Task: estimate the r2SCAN meta-GGA result for the (100) facet of Ta₂Sn (space group I4/mmm) (8.8-Å-thick slab).
Answer: mean distance to the nearest neighbour 2.798 Å, distance between the film's outermost nuclei 7.388 Å and shortest distance between two atoms 2.702 Å

Q: What does BEEF-vdW give for an Al-for-Ga substitution in CaPd₂Ga₃ (space group P6/mmm) (1 of 18 replaced)?
A: The density of states within about 0.4 eV of the Fermi level is 0.435 states/eV per atom.

Task: estimate the r2SCAN meta-GGA result for a Ti-for-Ge substitution in pyrite-type GeN₂ (1 of 8 replaced).
Answer: lattice constant a 4.708 Å, mean distance from the doped site to its 6 nearest neighbours 2.051 Å and change in volume per atom 1.887 %

Q: What does DFT-LDA give for a Hg-for-Cu substitution in a sheet of CuC₄N₂H₄Cl₂ (1 of 4 replaced)?
A: The electron affinity is 5.44 eV.

Task: estimate the GAM result for neutral antisite As on the In sublattice (site 4 of 6) in In₆P₃AsSb₂ (space group Pm) (24-atom supercell).
Answer: net spin moment of the cell 0.061 μB and largest spin moment on one atom 0.010 μB

Task: estimate the r²SCAN+rVV10 result for a neutral C vacancy in Ti4CrCN4 (space group R3m) (40-atom cell, from the pure elements) (remark: doubtful: it includes the strain energy of another functional's geometry).
Answer: formation energy 1.77 eV

Q: What does HSE06 hybrid DFT give for Ba₃MgO (space group Pm3̄m)?
A: The density of states within about 0.4 eV of the Fermi level is 0.769 states/eV per atom, the shear modulus (Hill average) is 7.27 GPa, the Young's modulus (Hill average) is 20.02 GPa, the elastic constant C11 is 27.91 GPa, the elastic constant C12 is 26.67 GPa and the elastic constant C44 is 21.36 GPa.

Task: estimate the r2SCAN meta-GGA result for a Mn-for-Co substitution in CaCoSi (space group P4/nmm) (1 of 8 replaced).
Answer: substitution energy 0.89 eV

Q: What does DFT (PBEsol) give for TaTi2C2Si (space group P-3m1)?
A: The density of states within about 0.4 eV of the Fermi level is 0.273 states/eV per atom.

Task: estimate the DFT-LDA result for CaZnAs (space group C2/m).
Answer: hole mass (harmonic mean over directions) 0.809 m_e

Q: What does rev-vdW-DF2 give for the (110) facet of Ta₃MoSi₂ (space group Fmm2) (8.7-Å-thick slab)?
A: The density of states within about 0.2 eV of the Fermi level is 0.719 states/eV per atom.

Task: estimate the DFT-LDA result for the (100) facet of Ni₆SnTeSe (space group I4mm) (7.4-Å-thick slab) (remark: doubtful: it includes the strain energy of another functional's geometry).
Answer: surface energy 1.48 J/m2

Task: estimate the DFT-LDA result for a (001) film of Fe₂PdNi₆ (thickness: approx. 7 Å, indexing: ordered cell, substitution: Co for outermost Ni).
Answer: density of states within about 0.2 eV of the Fermi level 1.363 states/eV per atom, spin polarisation near the Fermi level -73.12 % and largest spin moment on one atom 2.724 μB

Task: estimate the DFT-LDA result for a neutral H interstitial defect in PdTe₄ (space group P1̄) (30-atom supercell).
Answer: density of states within about 0.4 eV of the Fermi level 0.527 states/eV per atom

Q: What does DFT (PBEsol) give for the (112̄0) facet of ordered In₀.₅Al₀.₅Sb (space group R3m) (6.7-Å-thick slab)?
A: The surface energy is 0.54 J/m2.

Task: estimate the HSE06 hybrid DFT result for the (112̄0) facet of LaAu₂ZnGa₂ (space group P3̄m1) (4.4-Å-thick slab) (remark: doubtful: it includes the strain energy of another functional's geometry).
Answer: surface energy 0.95 J/m2

Q: What does N12 give for the (112̄0) facet of PdAuCuSn₂ (space group P3m1) (6.6-Å-thick slab)?
A: The work function is 4.11 eV.

Task: estimate the PET-OMAD-S (machine-learned potential) result for a neutral H interstitial defect in YAgZrS₄ (space group Imma) (28 atoms per supercell, pure elements as reference).
Answer: formation energy 0.58 eV

Task: estimate the WC result for a Sn-for-Sb substitution (site 1 of 4) in a sheet of ordered Sb₂Se₁.₅Te₁.₅ (12.5% Sn doping) (remark: doubtful: the moment doesn't fit the electron count, so bands are partly filled on this k-mesh).
Answer: net spin moment of the cell 0.757 μB and largest spin moment on one atom 0.120 μB

Task: estimate the MACE-MPA-0 (machine-learned potential) result for cubic antiperovskite Na₃SeH.
Answer: bulk modulus 20 GPa

Task: estimate the HSE06 hybrid DFT result for a Pd-for-Au substitution in Ba₂AuSn₃ (space group Fmmm) (1 of 4 replaced).
Answer: density of states within about 0.4 eV of the Fermi level 0.316 states/eV per atom

Task: estimate the HISS result for the (101) facet of Ti₃GaC (space group P4/mbm) (11.8-Å-thick slab).
Answer: work function 3.33 eV

Task: estimate the r²SCAN+rVV10 result for a neutral Al vacancy in Mg₄AlNbO₈ (space group F4̄3m) (56-atom supercell).
Answer: net spin moment of the cell 3 μB and largest spin moment on one atom 0.610 μB

Task: estimate the BEEF-vdW result for Sr₂Ag₄Te₃S (space group Amm2).
Answer: formation energy -0.70 eV/atom

Task: estimate the HISS result for Bi substituting for As in Ag3AsS4 (space group Pmn21) (1 in 4).
Answer: calculated gap between filled and empty levels 1.607 eV

Task: estimate the r2SCAN meta-GGA result for Ni₂CuAl₅ (space group P2).
Answer: volume 13.1 Å³/atom

Task: estimate the r²SCAN+rVV10 result for Ni₆CuIn₅ (space group P6̄m2).
Answer: density of states within about 0.4 eV of the Fermi level 0.527 states/eV per atom

Task: estimate the DFT (PBEsol) result for the (110) facet of TiPtAu (space group I4mm) (4.7-Å-thick slab).
Answer: work function 4.71 eV

Q: What does PBEsol+D3(BJ) give for the (101) facet of Au₅Ag₄Ge (space group P4/mmm) (8.6-Å-thick slab)?
A: The density of states within about 0.2 eV of the Fermi level is 0.325 states/eV per atom.

Task: estimate the HSE06 hybrid DFT result for a neutral He interstitial in KAgZrF6 (space group P312) (27-atom cell).
Answer: largest shift of a host atom 0.151 Å

Task: estimate the WC result for neutral antisite Ti on the Ru sublattice in Ti₂RuZn (space group P4/mmm) (32 atoms per supercell, pure elements as reference) (remark: doubtful: it includes the strain energy of another functional's geometry).
Answer: formation energy 1.63 eV

Q: What does DFT (PBEsol) give for an Al-for-Ge substitution in a sheet of germanium monosulfide (1 of 16 replaced) (remark: doubtful)?
A: The electron affinity is 4.25 eV.